We ran r2SCAN meta-GGA on NaBi2IrO6 (space group P21/c, No. 14) and found that its occupation n_6s per Bi atom is 1.7, its centroid of the occupied Bi 6s PDOS (E_VBM = 0) is -9.09 eV, its occupation n_6p per Bi atom is 1.3, its centroid of the occupied Bi 6p PDOS (E_VBM = 0) is -4.24 eV, its occupation n_5d per Ir atom is 6.4 and its centroid of the occupied Ir 5d PDOS (E_VBM = 0) is -4.07 eV.
We ran r2SCAN meta-GGA on La6Au2CO (space group P21/c, No. 14) and found that its EFG Vzz (C) is -0.33 ×10²¹ V/m², its EFG asymmetry parameter η at the C site is 0.25, its EFG Vzz (O) is -0.60 ×10²¹ V/m², its EFG asymmetry parameter η at the O site is 0.89, its size of the O NMR quadrupolar coupling CQ is 0.371 MHz and its highest zero-field quadrupole resonance frequency of the O nuclei is 0.100 MHz.
We ran r2SCAN+rVV10 on Tl2OsBr4Cl2 (space group C2/m) and found that its largest local spin moment inside an integration sphere is 1.13 Bohr magnetons.
When C3H4N2S (space group Pbca) is calculated with r2SCAN+rVV10, the mh* along b is 3.2 m_e, the m*h,∥c is 7.5 m_e and the hole effective mass along the a axis is 9.4 m_e.
When Pd3Ag2Au3 (space group Immm, No. 71) is calculated with r2SCAN meta-GGA, the computed electronic band gap is 0.00 eV.
When CaInSn4 (space group Cmmm, No. 65) is calculated with r2SCAN meta-GGA, the Im ε_inter at ħω = 0.5 eV is 132, the Im ε_inter at ħω = 0.75 eV is 75, the Im ε_inter at ħω = 1 eV is 60, the Im ε_inter at ħω = 1.25 eV is 63, the Im ε_inter at ħω = 1.5 eV is 41 and the Im ε_inter at ħω = 2 eV is 25.
When PmAgCr2O8 (space group I-4m2, No. 119) is calculated with HSE06 hybrid DFT (remark: 4f levels left out), the computed electronic band gap is 2.63 eV.
We ran r2SCAN meta-GGA on Ir2GeSi (space group P21/c, No. 14) and found that its mean imaginary part of the interband dielectric function from 800 to 2500 nm is 13.
When Cu4NiS4 (space group I-42m, No. 121) is calculated with r2SCAN meta-GGA, the stiffness coefficient c11 is 116 GPa, the stiffness coefficient c12 is 68.6 GPa, the stiffness coefficient c13 is 72.3 GPa, the stiffness coefficient c33 is 117 GPa, the stiffness coefficient c44 is 37.1 GPa and the stiffness coefficient c66 is 38.9 GPa.
We ran r2SCAN meta-GGA on YScMgAg (space group P4mm, No. 99) and found that its ⟨q_Bader⟩(Y) is 1.32 e, its ⟨q_Bader⟩(Sc) is 1.26 e, its ⟨q_Bader⟩(Mg) is -0.51 e and its ⟨q_Bader⟩(Ag) is -2.07 e.
We ran r2SCAN+rVV10 on IrPtBi6 (space group C2/m, No. 12) and found that its total DOS at the Fermi energy calculated with SOC is 0.58 per eV per atom.
When ScRuPdAl (space group Pmmm, No. 47) is calculated with r2SCAN meta-GGA, the nearest-neighbour Pd–Al distance is 2.69 Å and the nearest-neighbour Sc–Ru distance is 2.69 Å.
We ran r2SCAN meta-GGA on CaCuAsO4 (space group Imma, No. 74) and found that its compression modulus is 88 GPa.
When CsCu3O2 (space group P-3m1, No. 164) is calculated with r2SCAN meta-GGA, the valence-band separation Ev1 − Ev2 is 0.00 eV.
When La3Zn2Si4 (space group C2/m, No. 12) is calculated with r2SCAN meta-GGA, the stiffness coefficient c11 is 168 GPa, the stiffness coefficient c12 is 46.0 GPa, the stiffness coefficient c13 is 35.4 GPa, the stiffness coefficient c22 is 178 GPa, the stiffness coefficient c23 is 46.0 GPa and the stiffness coefficient c33 is 184 GPa.
We ran r2SCAN+U on Sr3CaNi2W2O12 (space group P1, No. 1) and found that its largest local spin moment inside an integration sphere is 1.71 Bohr magnetons.
We ran r2SCAN+U+rVV10 on Fe5(TeO3)6Cl2 (space group P1, No. 1) and found that its m*_DOS (electrons) is 6.2 m_e, its conduction band effective density of states Nc at 300 K is 3.8e+20 per cm³, its CB1–CB2 separation within the CBM spin channel is 0.02 eV, its energy of the opposite-spin conduction band minimum above the CBM is 0.26 eV, its effective mass (holes) is 29 m_e and its DOS effective mass m*_DOS (holes) is 8.5 m_e.
When HfPdGa (space group P-62c, No. 190) is calculated with r2SCAN meta-GGA, the E_form is -0.75 eV atom⁻¹.
We ran r2SCAN + spin-orbit coupling on C15H17NO4 (space group P-1, No. 2) and found that its r2SCAN-calculated gap including spin-orbit effects is 3.10 eV.
When Rb2LiAlP2 (space group Ibam, No. 72) is calculated with r2SCAN+rVV10, the occupation n_4p per Rb atom is 6.0, the centroid of the occupied Rb 4p PDOS (E_VBM = 0) is -11.94 eV, the occupation n_3p per Al atom is 1.9, the occupation n_3p per P atom is 4.5 and the centroid of the occupied P 3p PDOS (E_VBM = 0) is -1.58 eV.
When Ca3CrN3 (space group P63/m, No. 176) is calculated with r2SCAN meta-GGA, the ε1 at 633 nm is 8.6 and the ε2 at 633 nm is 4.2.
When Ca2IrAgC (space group P4/mmm, No. 123) is calculated with r2SCAN meta-GGA, the unscreened intraband plasma energy is 4.72 eV, the lowest bare plasma energy over all polarisations is 2.45 eV, the lowest-energy plasmon is 7.67 eV, the quasi-static Q_LSPR (−ε1/ε2) at 633 nm is 0.13, the solar-weighted absorptance of an optically thick sample is 45 % and the visible light transmission (VLT) through a 10 nm film is 45 %.
We ran r2SCAN meta-GGA on Sc8C3N (space group R-3m) and found that its occupation n_3d per Sc atom is 1.7, its normalized first moment of the occupied Sc 3d projected density of states about EF is -1.94 eV, its occupation n_2p per C atom is 3.5, its normalized first moment of the occupied C 2p projected density of states about EF is -2.43 eV, its occupation n_2p per N atom is 4.3 and its normalized first moment of the occupied N 2p projected density of states about EF is -4.01 eV.
We ran r2SCAN meta-GGA on Y2Cu3AuGa4 (space group P-4m2, No. 115) and found that its ε1 at 633 nm is -9.3 and its ε2 at 633 nm is 11.